compound, symmetry, case, method, remark, result
Hf3AgCu2, P4/mmm, -, vdW-DF-cx, -, N(E) within ~0.2 eV of E_F 1.285 states/eV per atom
ordered PtS1.5Te0.5, P3m1, "(0001) biaxial strain, ε = +3%", rVV10, -, lowest ω_opt(Γ) (< 0 if imaginary) 37.62 cm-1
Mg1 Mn1 Se2, Cm, -, r²SCAN, not the ground state, density ρ 3.792 g/cc; ⟨d_NN⟩ 2.556 Å; a-axis lattice constant 13.90 Å; b-axis length 4.196 Å; unit cell dimension c 7.236 Å; β (conventional cell) 100.0 deg
As1 Cu1 Te1, Pnma, -, AM05, -, N(E) within ~0.4 eV of E_F 0.210 states/eV per atom